DD-RSH-CAM run on MgO [Fm-3m], As on O's site finished: distance from the As atom to its nearest neighbour, O (charge +7) = 1.70 Å, displacement of the As atom from the lattice site (charge +7) = 2.15 Å